| Compound | System | Method | Energy relative to the unstrained cell [meV/atom] | Mean in-plane stress, positive in tension [GPa] |
|---|---|---|---|---|
| I-AuBr | -1% biaxial strain parallel to (110) | PBE+D3(BJ) | 0.275 | -0.159 |